DFT results

dhcp FeH, (11-20) face, 3.9 Å slab by hybrid DFT (HSE06) => DOS within ~0.2 eV of E_F 0.134 states/eV per atom, DOS spin polarization near E_F -27.44 %, largest single-site spin moment (m_max) 2.897 μB
RhCo (space group P-3m1) by DFT-PBEsol => DOS within ~0.2 eV of E_F 1.312 states/eV per atom, DOS spin polarization near E_F -19.10 %, G_VRH 138.7 GPa, VRH-averaged elastic modulus E 352.8 GPa, c11 483.7 GPa, c12 163.0 GPa
Ni6SnTeSe (space group I4mm, No. 107), (100) face, 5.6 Å slab by DFT-PBEsol (remark: doubtful: the cells may differ in a second way, such as a distortion that only some of them made, so their differences needn't come from the stated change) => DOS within ~0.2 eV of E_F 0.750 states/eV per atom
HfTi3As2P2 (space group P3m1, No. 156), (11-20) face, 8.9 Å slab by r²SCAN+rVV10+SOC => DOS within ~0.2 eV of E_F 0.570 states/eV per atom
Y5P4S (space group I4/m), (110) surface, 12.5 Å film by DFT (LDA) => DOS within ~0.2 eV of E_F 0.194 states/eV per atom
RhAg2F8 (space group C2/m, No. 12), (100) face, 9.6 Å slab by hybrid DFT (HSE06) => DOS within ~0.2 eV of E_F 0.191 states/eV per atom, DOS spin polarization near E_F -100 %, largest single-site spin moment (m_max) 0.980 μB
MgVRu2 (space group P4/mmm), (110) surface, 4.2 Å film by optB88-vdW => DOS within ~0.2 eV of E_F 1.091 states/eV per atom
Co2PtNi8 (space group C2/m, No. 12), (100) face, 12.3 Å slab by BEEF-vdW => DOS within ~0.2 eV of E_F 1.380 states/eV per atom, DOS spin polarization near E_F -76.18 %, largest single-site spin moment (m_max) 2.010 μB
HfZr2Zn3 (space group P4/mmm, No. 123), (110) face, 7.0 Å slab by DFT-PBEsol => DOS within ~0.2 eV of E_F 1.134 states/eV per atom
FeNi5 (space group Pmmm), (110) surface, 6.0 Å film by DFT-PBEsol => DOS within ~0.2 eV of E_F 1.423 states/eV per atom, DOS spin polarization near E_F -72.00 %, largest single-site spin moment (m_max) 2.851 μB
Ni3AgSn3 (space group Cm, No. 8), (010) face, 6.1 Å slab by r²SCAN+rVV10 => DOS within ~0.2 eV of E_F 0.533 states/eV per atom
RuI3 (space group P-31m, No. 162) by MGGAC => DOS within ~0.2 eV of E_F 0.788 states/eV per atom, DOS spin polarization near E_F -91.23 %, largest single-site spin moment (m_max) 0.629 μB
La4RuIr (space group Cmmm), (100) surface, 9.4 Å film by DFT-PBEsol => DOS within ~0.2 eV of E_F 0.866 states/eV per atom
Ag3Te (space group P63/mmc, No. 194), (10-11) face, 10.6 Å slab by WC => DOS within ~0.2 eV of E_F 0.192 states/eV per atom
CoAl2Si2 (space group C2/m, No. 12), (010) face, 7.3 Å slab by DFT-PBEsol => DOS within ~0.2 eV of E_F 0.327 states/eV per atom
Ti4CO (space group I41md), (110) surface, 7.4 Å film by DFT-PBEsol => DOS within ~0.2 eV of E_F 1.254 states/eV per atom
MgIrZn, (110) film, about 9 Å thick, with Cd for the outermost Mg by hybrid DFT (HSE06) => DOS within ~0.2 eV of E_F 0.326 states/eV per atom
Zr3IrGa5 (space group P-62m) by DFT (r2SCAN) => DOS within ~0.2 eV of E_F 0.360 states/eV per atom
Bi2SbTe (space group R-3m), (11-20) surface, 11.5 Å film by hybrid DFT (HSE06) (remark: doubtful) => DOS within ~0.2 eV of E_F 0.189 states/eV per atom
PdAgZnIn (space group F-43m), (110) surface, 9.0 Å film by GAM => DOS within ~0.2 eV of E_F 0.366 states/eV per atom
PtCu3 (space group I4/mmm, No. 139), (100) face, 3.7 Å slab by rev-vdW-DF2 (remark: doubtful) => DOS within ~0.2 eV of E_F 0.531 states/eV per atom
Ta2NbW3Mo6 (space group Immm), (001) surface, 6.7 Å film by HSEsol => DOS within ~0.2 eV of E_F 0.816 states/eV per atom
LaPdAuGe2 (space group P4/nmm), (100) surface, 4.4 Å film by N12 => DOS within ~0.2 eV of E_F 0.777 states/eV per atom
Ti2Au (space group I4/mmm, No. 139), (001) face, 16.7 Å slab by hybrid DFT (HSE06) => DOS within ~0.2 eV of E_F 0.924 states/eV per atom
Hf5Ru4Ni (space group P4/mmm, No. 123), (110) face, 4.5 Å slab by DFT-PBEsol (remark: doubtful) => DOS within ~0.2 eV of E_F 0.572 states/eV per atom
Ir4Ni (space group R-3m, No. 166), (10-11) face, 9.3 Å slab by DFT (r2SCAN) => DOS within ~0.2 eV of E_F 1.340 states/eV per atom
Pd2AsTe (space group P-6m2), (11-20) surface, 4.0 Å film by DFT (r2SCAN) (remark: doubtful) => DOS within ~0.2 eV of E_F 0.710 states/eV per atom
BaAuGa (space group P213, No. 198), (001) face, 13.8 Å slab by DFT (r2SCAN) => DOS within ~0.2 eV of E_F 0.447 states/eV per atom
CoPtNi5 (space group R3m, No. 160) by DFT-PBEsol => DOS within ~0.2 eV of E_F 1.454 states/eV per atom, DOS spin polarization near E_F -75.48 %, largest single-site spin moment (m_max) 1.756 μB
TaSn3S4Se4 (space group Pm, No. 6), nanosheet, 2 ML by rVV10 (remark: doubtful) => DOS within ~0.2 eV of E_F 0.249 states/eV per atom
CaGa4 (space group I4/mmm, No. 139), (100) face, 6.5 Å slab by DFT (LDA) => DOS within ~0.2 eV of E_F 0.580 states/eV per atom
PdAuBi6 (space group R-3, No. 148), (11-20) face, 3.5 Å slab by HISS (remark: doubtful) => DOS within ~0.2 eV of E_F 0.444 states/eV per atom